HSE run on rhombohedral Mg2Zn2S3Te (R3m), -0.75% biaxial strain in the (0001) plane finished: out-of-plane strain ε_⊥ for the (0001) orientation = 0.469 %
r²SCAN run on YSc2In2N5 (R-3m), -0.75% biaxial strain in the (0001) plane finished: out-of-plane strain ε_⊥ for the (0001) orientation = 0.395 %
r²SCAN run on trigonal Mg2Y2LuIn (P-3m1), +1.5% biaxial strain in the (0001) plane finished: out-of-plane strain ε_⊥ for the (0001) orientation = -0.339 %
HSE06+D3 run on trigonal Sn3S2Se4 (P-3m1), +3% biaxial strain in the (0001) plane finished: out-of-plane strain ε_⊥ for the (0001) orientation = -2.666 %
r²SCAN+rVV10 run on trigonal SnZr3STe7 (P3m1), -3.6% biaxial strain in the (0001) plane finished: out-of-plane strain ε_⊥ for the (0001) orientation = 2.303 %
r²SCAN run on wurtzite ZnTe (P63mc), +2.4% biaxial strain in the (0001) plane finished: out-of-plane strain ε_⊥ for the (0001) orientation = -1.125 %
r²SCAN run on rhombohedral Cd2Fe3Si (R-3m), +1.6% biaxial strain in the (0001) plane finished: out-of-plane strain ε_⊥ for the (0001) orientation = -0.982 %
r²SCAN run on NiAs-type AlAs (P63/mmc), +1.2% biaxial strain in the (0001) plane finished: out-of-plane strain ε_⊥ for the (0001) orientation = -0.642 %
r²SCAN run on trigonal ordered Sn0.25Si0.75 (P3m1), +1.5% biaxial strain in the (0001) plane finished: out-of-plane strain ε_⊥ for the (0001) orientation = -0.440 %
r²SCAN run on trigonal TiMoGeC3 (P3m1), +1.6% biaxial strain in the (0001) plane finished: out-of-plane strain ε_⊥ for the (0001) orientation = -1.428 %
r²SCAN+D3(BJ) run on γ-InSe, -2% biaxial strain in the (0001) plane finished: out-of-plane strain ε_⊥ for the (0001) orientation = 1.480 %
HSE run on BaCO3 (R3m), -0.5% biaxial strain in the (0001) plane finished: out-of-plane strain ε_⊥ for the (0001) orientation = 0.816 %
r²SCAN run on trigonal TiTaGaC (P-3m1), -1.5% biaxial strain in the (0001) plane finished: out-of-plane strain ε_⊥ for the (0001) orientation = 1.006 %
r²SCAN+D3(BJ) run on In4Se3S (R3m), +1% biaxial strain in the (0001) plane finished: out-of-plane strain ε_⊥ for the (0001) orientation = -0.774 %
r²SCAN run on trigonal Al2Tl2SSe3 (P3m1), -3% biaxial strain in the (0001) plane finished: out-of-plane strain ε_⊥ for the (0001) orientation = 1.669 %
HSE run on SrCa2F6 (P-31m), +0.8% biaxial strain in the (0001) plane finished: out-of-plane strain ε_⊥ for the (0001) orientation = -1.414 %